At the r2SCAN level, LuS2 in P2_1/c shows a modulus of rigidity of 50 GPa and a modulus of elasticity of 125 GPa.
According to r2SCAN, Zn4GeO6 in P3 has a modulus of rigidity of 35 GPa and a modulus of elasticity of 93 GPa.
According to r2SCAN+rVV10, cubic ZrO2 in Fm-3m has a modulus of rigidity of 117 GPa and a modulus of elasticity of 306 GPa. In the lab, it shows a Young's modulus of 210 GPa (cubic). In the lab, ZrO2 (monoclinic, P21/c) shows a shear modulus of 96 GPa (polycrystal, 298 K).
According to r2SCAN, Ti2GeO6 in Pbcn has a modulus of rigidity of 110 GPa and a modulus of elasticity of 286 GPa.
According to r2SCAN, LuLiF4 in Pnma has a modulus of rigidity of 40 GPa and a modulus of elasticity of 93 GPa.
According to r2SCAN, Be3Sc2Th3O12 in Ia-3d has a modulus of rigidity of 98 GPa and a modulus of elasticity of 250 GPa.
According to r2SCAN, Al2Mo3Ge4 in C2 has a modulus of rigidity of 127 GPa and a modulus of elasticity of 308 GPa.
According to r2SCAN+U, Cr2BaSi2O7 in Pnma has a modulus of rigidity of 42 GPa and a modulus of elasticity of 108 GPa.
At the r2SCAN level, Ni4SrP12 in Im-3 shows a modulus of rigidity of 89 GPa and a modulus of elasticity of 215 GPa.
At the r2SCAN level, LiSi11B6 in P-1 shows a modulus of rigidity of 72 GPa and a modulus of elasticity of 172 GPa.
At the r2SCAN level, BiNa2SbSe4 in P2_1/m shows a modulus of rigidity of 22 GPa and a modulus of elasticity of 55 GPa.
At the r2SCAN level, HfLu3N4 in Cmmm shows a modulus of rigidity of 169 GPa and a modulus of elasticity of 402 GPa.
At the r2SCAN level, YCaTe2 in P4/nmm shows a modulus of rigidity of 29 GPa and a modulus of elasticity of 73 GPa.
According to r2SCAN+rVV10, Zn7Al2(Br2)2(OH)14Cl2F4 in P-1 has a modulus of rigidity of 12 GPa and a modulus of elasticity of 34 GPa.
At the r2SCAN level, V4Th2SrBaO12 in Pm shows a modulus of rigidity of 73 GPa and a modulus of elasticity of 192 GPa.
According to r2SCAN+rVV10, In2TlKTeSe3 in C2 has a modulus of rigidity of 16 GPa and a modulus of elasticity of 40 GPa.
At the r2SCAN level, Sn6ZnMg5Sb12 in I-4 shows a modulus of rigidity of 20 GPa and a modulus of elasticity of 51 GPa.
At the r2SCAN level, GaOsTaMg in F-43m shows a modulus of rigidity of 71 GPa and a modulus of elasticity of 189 GPa.
According to r2SCAN, SnCu6Sb in P-6m2 has a modulus of rigidity of 37 GPa and a modulus of elasticity of 100 GPa.
According to r2SCAN, BiAlSe2 in R-3m has a modulus of rigidity of 23 GPa and a modulus of elasticity of 63 GPa.
According to r2SCAN, Al3LiB8 in P6/mmm has a modulus of rigidity of 132 GPa and a modulus of elasticity of 321 GPa.
At the r2SCAN+rVV10 level, InBa2KTe3 in R3m shows a modulus of rigidity of 9 GPa and a modulus of elasticity of 24 GPa.
According to r2SCAN, Be2Ge3O8 in C2/m has a modulus of rigidity of 132 GPa and a modulus of elasticity of 329 GPa.
At the r2SCAN level, Al4GaMo in P6_322 shows a modulus of rigidity of 99 GPa and a modulus of elasticity of 236 GPa.